* Ti3Ir2NiInAl2 (Amm2), (010) surface, 18.7 Å film: TASK DOS near EF (about ±0.2 eV) 0.484 states/eV per atom
* orthorhombic MgCrPd6 (Pmmm, #47), Cr-site vanadium, 1 out of 4: HSE06 DOS near EF (about ±0.4 eV) 0.550 states/eV per atom, spin polarisation near the Fermi level -29.28 %, maximum local spin moment 3.756 Bohr magnetons